Calculated properties

## polar orthorhombic (Pca21) ZrO2 with Y on 6.25% of the cation sites and F on 3.12% of the anion sites, stress-free, one quasi-random Zr30Y2O62F2 cell, single domain, axis 1 the long one and 3 along the polarization as counted from fluorite
GGA-PBEsol results
remark: not checked against measurements
elastic stiffness coefficient c44 (Voigt notation): 80 GPa
elastic stiffness coefficient c55 (Voigt notation): 80 GPa
elastic stiffness coefficient c66 (Voigt notation): 113 GPa

## polar orthorhombic (Pca21) Hf0.5Zr0.5O2 with Ce on 6.25% of the cation sites, stress-free, one quasi-random Hf15Zr15Ce2O64 cell, single domain, axis 1 the long one and 3 along the polarization as counted from fluorite
r²SCAN results
remark: not checked against measurements
elastic stiffness coefficient c44 (Voigt notation): 88 GPa
elastic stiffness coefficient c55 (Voigt notation): 83 GPa
elastic stiffness coefficient c66 (Voigt notation): 121 GPa

## polar o-phase (Pca21) ZrO2 containing uncompensated O vacancies at a site concentration of 3.12%, mechanically free, Zr32O62 cell, monodomain, long axis as 1, polarization as 3, sign of P taken from the fluorite reference
GGA-PBEsol results
remark: not checked against measurements
elastic stiffness coefficient c44 (Voigt notation): 81 GPa
elastic stiffness coefficient c55 (Voigt notation): 86 GPa
elastic stiffness coefficient c66 (Voigt notation): 121 GPa

## scandium-doped Hf0.5Zr0.5O2 in the polar Pca2_1 phase, Sc on 6.25% of cation sites with compensating V_O on 1.56% of O sites, ε_biax = -3%, (001) film, one Hf15Zr15Sc2O63 SQS, monodomain, axes: 1 long, 3 along P (P = 0 in fluorite)
LDA results
remark: not checked against measurements
elastic stiffness coefficient c44 (Voigt notation): 84 GPa
elastic stiffness coefficient c55 (Voigt notation): 101 GPa
elastic stiffness coefficient c66 (Voigt notation): 144 GPa

## Y- and Nb-codoped o-HfO2 (Pca2₁), Y at 6.25% and Nb at 6.25% of the cation sublattice, ε_biax = +2%, (001) film, one Hf28Y2Nb2O64 SQS, monodomain, axes: 1 long, 3 along P (P = 0 in fluorite)
LDA results
remark: not checked against measurements
elastic stiffness coefficient c44 (Voigt notation): 89 GPa
elastic stiffness coefficient c55 (Voigt notation): 82 GPa
elastic stiffness coefficient c66 (Voigt notation): 117 GPa

## polar orthorhombic (Pca21) ZrO2 with Ca on 3.12% of the cation sites and compensating vacancies on 1.56% of the O sites, (111) film at -2% biaxial strain, one quasi-random Zr31CaO63 cell, single domain, axis 1 the long one and 3 along the polarization as counted from fluorite
LDA results
remark: not checked against measurements
elastic stiffness coefficient c44 (Voigt notation): 84 GPa
elastic stiffness coefficient c55 (Voigt notation): 88 GPa
elastic stiffness coefficient c66 (Voigt notation): 122 GPa

## lanthanum-doped HfO2 in the polar Pca2_1 phase, La on 6.25% of cation sites with compensating V_O on 1.56% of O sites, ε_biax = -3%, (111) film, one Hf30La2O63 SQS, monodomain, axes: 1 long, 3 along P (P = 0 in fluorite)
r2SCAN+rVV10 results
remark: not checked against measurements
elastic stiffness coefficient c44 (Voigt notation): 90 GPa
elastic stiffness coefficient c55 (Voigt notation): 84 GPa
elastic stiffness coefficient c66 (Voigt notation): 121 GPa

## polar orthorhombic (Pca21) HfO2 with Sr on 9.38% of the cation sites and compensating vacancies on 4.69% of the O sites, stress-free, one quasi-random Hf29Sr3O61 cell, single domain, axis 1 the long one and 3 along the polarization as counted from fluorite
HSE06 results
remark: not checked against measurements; the polar phase is strongly distorted
elastic stiffness coefficient c44 (Voigt notation): 50 GPa
elastic stiffness coefficient c55 (Voigt notation): 27 GPa
elastic stiffness coefficient c66 (Voigt notation): 76 GPa

## gallium-doped ZrO2 in the polar Pca2_1 phase, Ga on 6.25% of cation sites with compensating V_O on 1.56% of O sites, ε_biax = +1%, (001) film, one Zr30Ga2O63 SQS, monodomain, axes: 1 long, 3 along P (P = 0 in fluorite)
LDA results
remark: not checked against measurements
elastic stiffness coefficient c44 (Voigt notation): 68 GPa
elastic stiffness coefficient c55 (Voigt notation): 58 GPa
elastic stiffness coefficient c66 (Voigt notation): 93 GPa

## boron-doped HfO2 in the polar Pca2_1 phase, B on 6.25% of cation sites with compensating V_O on 1.56% of O sites, zero stress, single Hf30B2O63 SQS, single domain, axis 1 ∥ long axis, axis 3 ∥ P (fluorite reference)
r2SCAN+rVV10 results
remark: not checked against measurements
elastic stiffness coefficient c44 (Voigt notation): 84 GPa
elastic stiffness coefficient c55 (Voigt notation): 75 GPa
elastic stiffness coefficient c66 (Voigt notation): 116 GPa

## polar o-phase ZrO2:Ce (12.5% of cations) with the Ce atoms clustered on neighbouring sites, mechanically free, Zr28Ce4O64 cell, monodomain, long axis as 1, polarization as 3, sign of P taken from the fluorite reference
r²SCAN results
remark: not checked against measurements
elastic stiffness coefficient c44 (Voigt notation): 79 GPa
elastic stiffness coefficient c55 (Voigt notation): 72 GPa
elastic stiffness coefficient c66 (Voigt notation): 105 GPa

## polar orthorhombic (Pca21) Hf0.5Zr0.5O2, (111) film at -1% biaxial strain, one quasi-random Hf16Zr16O64 cell, single domain, axis 1 the long one and 3 along the polarization as counted from fluorite
r²SCAN results
remark: not checked against measurements
elastic stiffness coefficient c44 (Voigt notation): 94 GPa
elastic stiffness coefficient c55 (Voigt notation): 95 GPa
elastic stiffness coefficient c66 (Voigt notation): 135 GPa

## barium-doped ZrO2 in the polar Pca2_1 phase, Ba on 6.25% of cation sites with compensating V_O on 3.12% of O sites, ε_biax = +2%, (001) film, one Zr30Ba2O62 SQS, monodomain, axes: 1 long, 3 along P (P = 0 in fluorite)
r2SCAN+rVV10 results
remark: not checked against measurements
elastic stiffness coefficient c44 (Voigt notation): 73 GPa
elastic stiffness coefficient c55 (Voigt notation): 54 GPa
elastic stiffness coefficient c66 (Voigt notation): 70 GPa

## calcium-doped HfO2 in the polar Pca2_1 phase, Ca on 3.12% of cation sites with compensating V_O on 1.56% of O sites, ε_biax = +1%, (001) film, one Hf31CaO63 SQS, monodomain, axes: 1 long, 3 along P (P = 0 in fluorite)
GGA-PBEsol results
remark: not checked against measurements
elastic stiffness coefficient c44 (Voigt notation): 84 GPa
elastic stiffness coefficient c55 (Voigt notation): 77 GPa
elastic stiffness coefficient c66 (Voigt notation): 112 GPa

## polar orthorhombic (Pca21) ZrO2 with Y on 6.25% of the cation sites and compensating vacancies on 1.56% of the O sites, (001) film at -1% biaxial strain, one quasi-random Zr30Y2O63 cell, single domain, axis 1 the long one and 3 along the polarization as counted from fluorite
r²SCAN results
remark: not checked against measurements
elastic stiffness coefficient c44 (Voigt notation): 82 GPa
elastic stiffness coefficient c55 (Voigt notation): 78 GPa
elastic stiffness coefficient c66 (Voigt notation): 116 GPa

## polar o-ZrO2 with 12.5% of the cations replaced by Ti, ε_biax = +2%, (001) film, one Zr28Ti4O64 SQS, monodomain, axes: 1 long, 3 along P (P = 0 in fluorite)
GGA-PBEsol results
remark: not checked against measurements
elastic stiffness coefficient c44 (Voigt notation): 69 GPa
elastic stiffness coefficient c55 (Voigt notation): 17 GPa
elastic stiffness coefficient c66 (Voigt notation): 76 GPa